DFT results

crystal	space group	functional	min ω_opt(Γ) (r2SCAN, < 0 if imaginary) [cm-1]	highest Γ-point phonon frequency without LO-TO splitting (r2SCAN) [cm-1]	softest cell-doubling zone-boundary phonon in r2SCAN (imaginary frequencies given as negative) [cm-1]	largest-magnitude imaginary frequency in the r2SCAN phonon spectrum (shown as negative, 0 if none) [cm-1]	r²SCAN maximum phonon frequency ω_max [cm-1]	phonon DOS centroid (r2SCAN) [cm-1]
BaTe4O9	C2/c	r²SCAN, harmonic	21	792	11	0	793	314